a-HfO2 (6.7 OH/nm²), reaction Hf(NMe2)4 → HfC8H24N4(H)* (in which the surface's O-H bond parts, with what it took from the surface in brackets; Hf(NMe2)4 = tetrakis(dimethylamido)hafnium) at a full inhibitor layer of butyltrihydroxysilane (bound by Si(nBu)(OH)3 + OH* → SiC4H11O3* + H2O; 4.2 per nm²), lateral cell area 1.19 nm², under 10 Pa of gas
functional: transition-state theory on rev-vdW-DF2//r²SCAN+rVV10
remark: not checked against measurements; from a constrained structure, not a true saddle; one patch of a glass that a learned potential made; the reference layer relaxed to a lower form; the top may be a constrained point on the way into the layer; with estimated vibrations
common logarithm of the forward reaction rate coefficient (per second, from the adsorbed state) at 250 °C: -3.8

clean W(110), reaction HfCl4 → HfCl3* + Cl* at a full inhibitor layer of pinacolborane (bound by HBpin → BC6H12O2* + ½ H2; 2.7 per nm²), less one molecule per cell,, A = 1.48 nm² per cell
functional: r²SCAN+rVV10
remark: the inhibitors move aside, over an unknown barrier
transition-state Bader charge of the reacting W atom: 0.04 e
transition-state Bader charge of the reacting Hf atom: 1.88 e
transition-state Bader charge of the reacting Cl atom: -0.70 e

a-SiO2 (4.1 OH/nm²), reaction O-H* + RuCpEt(CO)2 → O-RuEt(CO)2* + CpH (RuCpEt(CO)2 = dicarbonyl(cyclopentadienyl)(ethyl)ruthenium) at a full inhibitor layer of bis(dimethylamino)dimethylsilane (bound by SiMe2(NMe2)2 + H* → SiC4H12N* + C2H7N; 2.1 per nm²), lateral cell area 1.45 nm², under 10 Pa of gas
functional: transition-state theory on ωB97M-V//r²SCAN+rVV10
remark: not checked against measurements; an unconfirmed saddle; one patch of a glass that a learned potential made; the slab has a lower form; with estimated vibrations
Arrhenius activation energy of the surface reaction starting from the adsorbed state at 250 °C: 2.34 eV
common logarithm of the forward reaction rate coefficient (per second, from the adsorbed state) at 250 °C: -10.6
log10 of the reverse rate constant in s⁻¹ at 250 °C: 10.6
log10 of the reaction probability at 250 °C: -21.5

clean Cu(111), reaction HfCp2Me2 → Hf(C5H5)2Me* + Me* (HfCp2Me2 = bis(cyclopentadienyl)dimethylhafnium) at a full inhibitor layer of pyridine (bound by pyridine → C5H4N* + ½ H2; 4.7 per nm²), less one molecule per cell,, A = 1.48 nm² per cell
functional: optB88-vdW//r²SCAN+rVV10
remark: not checked against measurements; from a constrained structure, not a true saddle; its electronic state is in doubt
ΔE‡ relative to the separated reactants: 0.93 eV
energy barrier with respect to the adsorbed state: 1.82 eV
ETS(inhibited) − ETS(uninhibited), each at its best site: 1.02 eV

clean Ru(0001), reaction Ru(acac)3 → C15H20O6Ru* + H* (by C-H scission; Ru(acac)3 = tris(acetylacetonato)ruthenium) at a full inhibitor layer of bis(dimethylamino)dimethylsilane (bound by SiMe2(NMe2)2 → SiC6H17N2* + ½ H2; 1.9 per nm²), A = 1.57 nm² per cell
functional: r²SCAN+rVV10
transition-state Bader charge of the reacting Ru atom: 0.01 e
transition-state Bader charge of the reacting C atom: -0.19 e
transition-state Bader charge of the reacting H atom: -0.07 e

bare TiN(100), reaction [C2H4S2]H* + Ru(EtCp)2 → [C2H4S2]Ru(EtCp)* + EtCpH (Ru(EtCp)2 = bis(ethylcyclopentadienyl)ruthenium) at a full inhibitor layer of 1,2-ethanedithiol (bound by ethanedithiol → C2H5S2* + ½ H2; 3.4 per nm²), 1.78 nm² cell
functional: optB88-vdW//r²SCAN+rVV10
remark: not checked against measurements; an unconfirmed saddle; other bonds change too; the reference layer relaxed to a lower form
ΔE‡ relative to the separated reactants: 1.46 eV
energy barrier with respect to the adsorbed state: 2.52 eV